Calculated properties

| compound | space group | case | functional | remark | result |
|---|---|---|---|---|---|
| a-Al₂O₃ with a surface OH coverage of 7.2 per nm² | - | reaction CHO2* + H* → HCOOH at a full inhibitor layer of HCOOH (bound by HCOOH + OH* → CHO2* + H2O; 4.5 per nm²), 1.11 nm² cell | transition-state theory on r2SCAN+rVV10 | this method missed its lab check on layers' densities and losses; one patch of a glass that a learned potential made; other bonds change too; the slab has a lower form | forward Arrhenius activation energy at 250 °C 1.07 eV; log10(A/s⁻¹) for the forward reaction at 250 °C 13.5; log10 of the first-order rate constant of the forward reaction in s⁻¹ at 250 °C 3.1; log10 kr (reverse reaction, kr in s⁻¹) at 250 °C 12.1; activation energy from the local Arrhenius slope for gaseous product desorption at 250 °C 0.41 eV; log10 of the pre-exponential factor for product desorption in s⁻¹ at 250 °C 16.5 |
| AlMe3 adsorbed on α-cristobalite SiO2(101) with 4.9 NH2 per nm² | - | coverage 0.61 per nm², intact | r2SCAN+rVV10 | not checked against measurements; counts from the monomer, though the vapour can be largely dimers; the surface is metastable, as it has a lower form | adsorption energy (negative if bound) -1.53 eV |
| beta-trisilicon tetranitride | P6₃/m | C–P complex (CN–PSi), charge 0, on the N site with 3 Si at 1.73 to 1.74 Å, atom: N with 1 P at 1.69 Å and 2 Si at 1.76 to 1.78 Å, 1.7 Å from the defect | HSE06 ΔSCF on r2SCAN geometries | such values missed their lab check | N 1s XPS chemical shift vs. the equivalent site in the defect-free crystal 0.65 eV; ΔEB(N 1s) relative to the perfect-crystal N site average 0.75 eV |
| the aqueous cleavage of the Si-O bond of Si(CH(CH3)2)(OH)2-OSiH3 (a cluster model of a low-k film or a silane's monolayer) by HF | - | 3 further explicit waters, etchant at 1 mol/L, associative path | r2SCAN-D4/SMD//B3LYP-D4 | this method missed its lab check; in ωB97M-V/SMD it lies below a neighboring minimum, so is no barrier from that side | relative free energy of the second transition structure (H transfer) at 25 °C, with the sum of the isolated reactants set to zero 48.7 kJ mol⁻¹ |
| pre-reaction complex of the gas-phase insertion IrCl(CO)₃ + SiCl₂ → Ir(SiCl₃)(CO)₃ | - | singlet | PBE0-D3(BJ)//ωB97X-D3(BJ) | not checked against measurements | ΔH_298 with respect to the isolated reactants -103.6 kJ mol⁻¹ |
| aqueous cleavage of the Si-O bond of Si(OSiH3)2(CH3)-OSiH3 (a cluster model of a low-k organosilicate) by water (helped by NH4⁺) | - | 3 further explicit waters, etchant at 1 mol/L, associative path | ωB97M-V/SMD//B3LYP-D4 | this method missed its lab check | free energy of activation ΔG_act (25 °C, max. rise from reactants or any prior minimum) 119.9 kJ mol⁻¹; log10(k_Eyring/s⁻¹) per bond at 25 °C with 1 mol/L etchant -8.2; log_10 of the second-order transition-state theory rate constant per bond in M⁻¹ s⁻¹ (25 °C, dilute limit) -8.2 |
| bare Rh(111) surface | - | Al atom (bonded to 3 C, and to 3 Rh of the surface) of intact adsorbed AlMe3, coverage 1.01 per nm² | PBEsol ΔSCF on r2SCAN+rVV10 geometries | its lab check passed, but had no case like this; its calibration, in a metal, may not carry over | Fermi-referenced Al 2p3/2 XPS binding energy calibrated to a single measured peak 72.68 eV |
| Me-amd-covered Al/Ni-terminated NiAl(110) | - | 1.64 nm² cell, Me-amd: N,N'-dimethylacetamidinate | rev-vdW-DF2 | a forced packing, past saturation | work function for an areal density of 4.3 adsorbates per nm² 2.26 eV; mean atoms-in-molecules (Bader) net charge per adsorbate at 4.3 per square nanometre -0.87 e |
| elementary step CNH* → CN* + H* at the Al/Sc-terminated (111) surface of Al₃Sc | - | - | harmonic transition-state theory on RPBE//rev-vdW-DF2 | the surface itself rearranges | log10(k_rev/s⁻¹) at 300 °C, per site at unit coverages 4.9 |
| CHOH(ads) on Al-terminated CuAl₂(001), θ phase | - | - | optB88-vdW//rev-vdW-DF2 | the same calculation in rev-vdW-DF2 missed its lab check | ΔEf (vs. CH₄(g), H₂O(g), H₂(g)) 0.80 eV |
| O₃/monolayer WS₂, freestanding | - | coverage 0.72 per nm², intact | rev-vdW-DF2//r2SCAN+rVV10 | not checked against measurements | adsorption energy (negative if bound) -0.26 eV |
| gallium diffusion along the Σ5 (210)[001] symmetric tilt grain boundary in fcc aluminum | - | - | DFT (PBEsol) | the same calculation in r2SCAN missed its lab check; may depend on the cell's width | activation energy in the easiest direction minus the bulk value -0.78 eV; ΔQ + E_seg for the direction of lowest activation energy, with ΔQ = Qgb − Q_bulk -0.99 eV |
| tetragonal CaBe₂Ge₂ | P4/nmm | r2SCAN structure | hybrid DFT (HSE06) | - | G/A (ballistic) across (001) 0.107 ×10¹⁵ S/m²; G/A (ballistic) across (100) 0.455 ×10¹⁵ S/m²; G/A (ballistic) across (110) 0.406 ×10¹⁵ S/m²; G/A (ballistic) across (101) 0.423 ×10¹⁵ S/m²; G/A (ballistic) across (111) 0.392 ×10¹⁵ S/m² |
| amorphous InGaZnO4 of low density (5.24 g/cm³) | - | H on metal at an O vacancy holding one H (charge +1) | LAK on r2SCAN geometries | such values missed their lab check, which had only other elements; a learned potential made the glass; some sites aren't minima in HSE06; some sites include a lasting rearrangement of the glass | unsigned quadrupolar coupling C_Q of the ²H nucleus, average of 24 sites 0.071 MHz; smallest ²H NMR quadrupolar coupling magnitude C_Q in a set of 24 sites 0.046 MHz; maximum magnitude of the ²H quadrupolar coupling constant C_Q over 24 sites 0.097 MHz; ²H NQCC (C_Q) magnitude scatter (1σ, N = 24 sites) 0.015 MHz; size of the quadrupole coupling C_Q of ²H (mean over the 4 sites where it's bonded to 1 Ga) 0.077 MHz; size of the quadrupole coupling C_Q of ²H (mean over the 3 sites where it's bonded to 2 Ga) 0.076 MHz |
| gas-phase dissociation CuH(dmap)⁺ (rearranged) → CuH⁺ + dmap | - | dmap: 1-dimethylamino-2-propoxo | ωB97M-V//ωB97X-D3(BJ) | not checked against measurements | reaction energy for dissociation at 0 K 6.86 eV |
| Si₂₇C₁₈O₄₅H₅₄ supercell representing low-k OSG (SiCOH) with 2 terminal methyls per 3 Si | - | reaction Si-CH3 + H2 → Si-H + CH4 of one molecule with one Si-CH3 bond, at one 1.84 Å bond picked for a low product, with the attacked Si bonded to 3 O and 1 C, and the leaving C to 3 H and 1 Si at angles of 107°, 112° and 113° to the bond, before the molecule comes | r2SCAN+rVV10 | the glass is a bond-switching model | Bader atomic charge Q of the attacked silicon centre 3.15 e; leaving C Bader charge -0.76 e |
| dissociative attachment process e + GeCl₃Br → Cl + GeCl₂Br⁻ in the gas phase | - | - | CCSD(T)//ωB97X-D3(BJ) | not checked against measurements | thermochemical reaction threshold ΔE(0 K) -0.07 eV |
| titanium-doped Hf₀.₅Zr₀.₅O₂ in the polar Pca2_1 phase, Ti on 9.38% of cation sites | - | stress-free, one quasi-random Zr15Hf14Ti3O64 cell, uniform polarization reversal with the polar and spacer layers swapping roles | r2SCAN+rVV10 | this method missed its lab check; another path to the same state is lower; real films switch at far lower fields | intrinsic switching field from the maximum slope of the energy path, forward 11.9 MV/cm; ideal coercive field from the steepest point of the switching energy profile, backward 11.9 MV/cm |
| protonolysis reaction NbF₅ + CH₃CH(CH₃)OH → Nb(CH₃CH(CH₃)O)F₄ + HF in the gas phase | - | - | r2SCAN-D4//ωB97X-D3(BJ) | the same calculation in ωB97M-V missed its lab check on activation energies; the saddle lies below the separated products | singlet TS enthalpy relative to isolated reactants (T = 298 K) -18.2 kJ mol⁻¹ |
| Hf₀.₅Zr₀.₅O₂:La (Pca2₁, 6.25% cation-site substitution, 1.56% of O sites vacant for charge balance) | - | (001) film at -2% biaxial strain, one quasi-random Hf15Zr15La2O63 cell, single domain, axis 1 the long one and 3 along the polarization as counted from fluorite | DFT (PBEsol) | not checked against measurements; functionals disagree widely | effective piezoelectric coefficient d33,f of a clamped film along the film normal -2.58 pm/V |
| TiCl₄ on the pristine bixbyite In₂O₃ (111) surface | - | coverage 0.56 per nm², intact | RPBE-D3//r2SCAN+rVV10 | not checked against measurements; partly dissociated, with a bond stretched by over 18%; at best metastable, as a reacted form is lower in r2SCAN+rVV10; a bond of the surface opens | adsorption energy (negative if bound) -1.86 eV |
| the gas-phase dissociative electron attachment e⁻ + SiF3I → SiF3⁻ + I | - | - | CCSD(T)//ωB97X-D3(BJ) | not checked against measurements | thermochemical reaction threshold ΔE(0 K) 0.98 eV |
| bimolecular gas-phase exchange IrF₆ + Al(C₂H₅)₃ → Ir(C₂H₅)F₅ + Al(C₂H₅)₂F | - | - | ωB97M-V//ωB97X-D3(BJ) | not checked against measurements; strong spin-orbit coupling is left out | transition-state enthalpy at 298 K (relative to the separated reactants, quartet path, step 2 of 2) -245.4 kJ/mol |
| pristine C54-TiSi₂(001) | - | inhibitor layer of 3-hexyne (bound by hexyne → C6H9* + H*), 1.57 nm² cell | rev-vdW-DF2//r2SCAN+rVV10 | r2SCAN+rVV10 missed its lab check on layers' densities and losses; the slab has a lower form | coverage at saturation, defined by site exhaustion or by further molecules gaining over 1.9 eV less than the first 2.6 molecules per nm² |
| the reaction MoO2Cl2* → MoO2Cl* + Cl* on Si-terminated tetragonal MoSi2(112) precovered with 16.9 Si per nm² | - | 1.24 nm² cell | r2SCAN+rVV10//rev-vdW-DF2 | the same calculation in rev-vdW-DF2 missed its lab check on clean surfaces' barriers; the surface itself rearranges; the layer rearranges into a lower form than its reference; the layer has a lower arrangement that the search missed; counts from the reactant's rearranged layer | ETS − EIS, with the adsorbed reactant as initial state 0.29 eV |
| monoclinic HfO2 | P21/c | P on O's site, on the O site with 3 Hf neighbours at a mean 2.08 Å, net spin 0 μB at charge +1 and 1 μB at charge 0 | DFT (r2SCAN) | it has rearranged away from the named sites; one charge is never the lowest (negative U); this method missed its lab check | transition level ε(+1/0) measured from the VBM 2.79 eV; transition level ε(+1/0) measured down from the CBM 1.79 eV |
| hcp Ru(0001) / L10 TiAl(101) junction | - | listed from the bottom up, matched at 4:2 surface cells, strained by up to 2.7%, close-packed rows parallel | r2SCAN + Landauer transport | this method missed its lab check on sharp joins of pure metals; an idealized interface; may not be converged; its magnetic state is unsure | spin-up RA product 2.52 fΩ m²; spin-down RA product 2.56 fΩ m² |
| Ba-substituted perovskite SrTiO₃ (1 Ba on Sr sites per 4 formula units) | - | (110) film at 0% biaxial strain, space group Pm, pseudocubic axes a ≤ b, single domain at 0 K and fixed strain | DFT (LDA) | the same calculation in r2SCAN+rVV10 missed its lab check; for one orientation of the dopants; seems to include a switch that may be irreversible; the cell is polar, so this may be a frozen ferroelectric's response; its symmetry isn't settled; r2SCAN+rVV10 missed a lab check of how strain shifts anatase's soft mode; omits the quantum motion that keeps real SrTiO3 non-polar | P_ind normal to the film (E = 1 MV/cm, softer sense) 37.99 μC/cm2; out-of-plane energy storage density at 1 MV/cm (softer polarity) 4.74 J/cm³ |
| single gas-phase pair of neutral Se and Y atoms | - | lowest electronic state found, relative to the separate atoms | scalar-relativistic LDA | not checked against measurements | potential energy of interaction with the atoms 0.7 Å apart 640.8 eV; potential energy of interaction with the atoms 0.8 Å apart 392.1 eV; potential energy of interaction with the atoms 0.9 Å apart 252.1 eV; potential energy of interaction with the atoms 1 Å apart 165.7 eV; potential energy of interaction with the atoms 1.1 Å apart 109.1 eV; potential energy of interaction with the atoms 1.2 Å apart 71.93 eV |
| AlN in the NaCl (B1) structure with 18.8% hafnium on the metal sites and compensating metal vacancies on 6.25% of them | - | stress-free, one quasi-random Al36Hf9N48 cell | DFT (LDA) | not checked against measurements | cell length a 4.143 Å |
| interstitial H near the amorphous-SiO₂-on-amorphous-InGaZnO₄ interface (model 2) | - | 5.0 Å into the amorphous InGaZnO4 from interface 1, bonded to 1 O at charge +1, bonded to 2 In at charge -1 | hybrid DFT (HSE06) | one site in one model; one charge is only metastable; the glass itself may hold the carrier; this method missed its lab check; includes rebonding | mass-weighted atomic displacement on charge capture or emission, ΔQ (+1/-1) 16.9 amu^½ Å |
| amorphous In-Zn-O with In:Zn = 1:2 | - | O atom (bonded to 2 In and 1 Zn; 2.93 Å from the defect) at an O vacancy (charge +2; the missing O was bonded to 3 In and 1 Zn; nearest metals In at 2.3 Å, Zn at 2.5 Å, In at 2.7 Å, In at 3.2 Å and In at 3.3 Å) | LAK on r2SCAN geometries | such values missed their lab check; a learned potential made the glass | ¹⁷O quadrupolar coupling constant C_Q -3.21 MHz |